First-principles data

At the RPBE + a Boltzmann size-effect model level, TiRuP (P-62m) ((0001) top surface, current in that plane and perpendicular to [11-20], single crystal with fully diffuse surfaces) (remark: not checked against measurements; its bulk resistivity comes from a calculation that missed its lab check; the phonons aren't converged; the lattice has imaginary phonons at 295 K in one or more functionals; the mean free path is too short for Boltzmann transport to be reliable) shows a thin-film resistivity at 295 K and 5 nm thickness of 837 μΩ cm, a thin-film resistivity at 295 K and 10 nm thickness of 818 μΩ cm and a thin-film resistivity at 295 K and 20 nm thickness of 808 μΩ cm. At the r2SCAN + a Boltzmann size-effect model level, alpha-molybdenum monoboride ((101) top surface, current along [010], single crystal with fully diffuse surfaces) (remark: not checked against measurements; its bulk resistivity comes from a calculation that missed its lab check) shows a thin-film resistivity at 295 K and 5 nm thickness of 22.2 μΩ cm, a thin-film resistivity at 295 K and 10 nm thickness of 17.2 μΩ cm and a thin-film resistivity at 295 K and 20 nm thickness of 14.5 μΩ cm.